First-principles data

Within r2SCAN+U, Ba3HfV2O9 (#5) is found to have a distance to the next valence band of its spin of 0.00 eV.

BiAmO3 (#12) was studied in r2SCAN, where its distance to the next valence band of its spin equals 0.25 eV.